Calculated properties

At the transition-state theory on rev-vdW-DF2//r²SCAN+rVV10 level, the reaction MoCl5 → MoCl4* + Cl* at a full inhibitor layer of 1,3-diisopropylimidazol-2-ylidene (bound by IiPr → C9H15N2* + ½ H2; 1.7 per nm²), less one molecule per cell, on clean TiN(100) (1.78 nm² surface unit cell, gas-phase pressure of 10 Pa) (remark: not checked against measurements; its electronic state is in doubt; with estimated vibrations) shows an Arrhenius activation energy Ea with the adsorbed state as initial state, T = 400 °C of 0.87 eV, a log10[k(400 °C)/s⁻¹] for the adsorbed precursor state reacting of 6.7, a log10 of the back-reaction rate constant in s⁻¹ at 400 °C of 5.6 and a log10 of the forward rate per site in s⁻¹ at 400 °C, ignoring the reverse reaction of 4.1.

At the transition-state theory on r²SCAN+rVV10 level, the reaction C7H15F3NSi* → CH2* + C6H13F3NSi* at a full inhibitor layer of (dimethylamino)dimethyl(3,3,3-trifluoropropyl)silane (bound by SiMe2(C2H4CF3)(NMe2) → SiC7H15NF3* + ½ H2; 1.9 per nm²) on clean Ru(0001) surface (supercell area of 1.57 nm²) (remark: this method missed its lab check on layers' densities and losses; the products may lie far above their lowest places; with estimated vibrations) shows a log10 of the back-reaction rate constant in s⁻¹ at 250 °C of 7.4.

At the r²SCAN+rVV10 level, the reaction MoO2(acac)2 → MoO(acac)2* + O* (MoO2(acac)2 = bis(acetylacetonato)dioxomolybdenum) at a full inhibitor layer of (dimethylamino)trimethylsilane (bound by SiMe3(NMe2) → SiC5H14N* + ½ H2; 2.0 per nm²) on bare W(110) (1.48 nm² cell) (remark: the inhibitors move aside, over an unknown barrier) shows a net Bader charge of the reacting W atom at the TS of 0.30 e, a net Bader charge of the reacting Mo atom at the TS of 1.46 e and a net Bader charge of the reacting O atom at the TS of -1.18 e.

At the optB88-vdW//r²SCAN+rVV10 level, TiBr4 adsorbed on a full inhibitor layer of aniline (bound by aniline → C6H6N* + ½ H2; 5.4 per nm²), less one molecule per cell, on clean Cu(111) surface (supercell area of 1.48 nm²) (remark: not checked against measurements) shows a ΔE_ads for the molecularly adsorbed state (negative = stable) of -0.59 eV.